Calculated properties

| formula | symmetry | theory | remark | result |
|---|---|---|---|---|
| intermetallic Mg4IrCu | I422 | PET-OMAD-S (machine-learned potential) | without LO-TO splitting | ω_max(Γ) 294 cm-1 |
| cesium rubidium calcium arsenide (CsRbCa2As2) | P4mm | MS0 | - | theoretical band gap Eg 1.88 eV |
| C3 N6 Y2 | C2/m | HISS | - | theoretical band gap Eg 4.15 eV |
| intermetallic NiAu8 | I4/mmm | DFT-HSE06 | - | theoretical band gap Eg 0.00 eV |
| Ge3 Si2 Sn7 | P3m1 | PET-MAD-S 1.6 (machine-learned potential) | - | heat of formation 0.10 eV/atom |
| hafnium aluminum boride (Hf3Al2B4) | R32 | HISS | - | density of states within about 0.2 eV of the Fermi energy 0.107 states/eV per atom |
| francium silver mercury sulfide (FrAgHgS2) | I-4m2 | TASK | - | theoretical band gap Eg 1.10 eV |
| intermetallic ZrRhNiGa | F-43m | r2SCAN+rVV10 | - | mean atomic volume 14.8 Å³/atom |